DFT results

r2SCAN predicts that Pb2 S1 Se1 Sn1 Te1 (Imm2) has an enthalpy of formation of -0.50 eV per atom.

AM05 gives the Ta-W compound TaW<sub>2</sub> (Fd-3m, no. 227) an enthalpy of formation of 0.08 eV per atom.

PBEsol predicts that InBiS<sub>4</sub> (indium bismuth sulfide) (P2/c, no. 13) has an enthalpy of formation of -0.24 eV per atom.

HSE06 gives Sc2Au4ZnGa (P4/mmm) (remark: doubtful: it includes the strain energy of another functional's geometry) an enthalpy of formation of -0.64 eV per atom.

mBEEF predicts that HfSn<sub>3</sub>Zr<sub>4</sub>C<sub>2</sub> (hafnium tin zirconium carbide) (Fmmm, no. 69) has an enthalpy of formation of 0.04 eV per atom.

r2SCAN gives LuSc<sub>3</sub>O<sub>6</sub> (lutetium scandium oxide) (R3, no. 146) an enthalpy of formation of -3.83 eV per atom.

PET-MAD-S 1.6 (machine-learned potential) gives LaTaAs (lanthanum tantalum arsenide) (P4/nmm, no. 129) an enthalpy of formation of -0.86 eV per atom.

r2SCAN+rVV10 predicts that Zn<sub>6</sub>S<sub>3</sub>SeTe<sub>2</sub> (P3m1, no. 156) has an enthalpy of formation of -0.76 eV per atom.